DFT results

We ran r2SCAN+rVV10 on HfCl4 adsorbed on a full inhibitor layer of (dimethylamino)trimethylsilane (bound by SiMe3(NMe2) + H* → SiC3H9* + C2H7N; 3.4 per nm²), less one molecule per cell, on Si(100)-(2×1), with one OH and one H on each dimer, and every OH on the same side of the row (1.18 nm² cell) and found that its shortest hafnium–oxygen distance, from the molecule to the surface is 2.33 Å and its Hf height of the precursor above the pristine layer's top heavy atom is -0.9 Å.